DFT-PBE run on ordered Ba0.5Sr0.5HfO3 (P4/mmm, no. 123), (001) in-plane biaxial strain of +2% finished: a-axis lattice constant = 4.268 angstrom, c = 8.297 angstrom, theoretical density = 7.446 g cm⁻³, mean nearest-neighbour distance = 2.274 angstrom, smallest first-neighbour distance of oxygen = 2.050 angstrom, maximum distance from O to its first-shell neighbors = 2.134 angstrom
PBE+U run on calcium gadolinium platinum silicide (CaGd3Pt2Si6) (P6/mmm, no. 191) finished: net magnetic moment μ = 1.84 Bohr magnetons per atom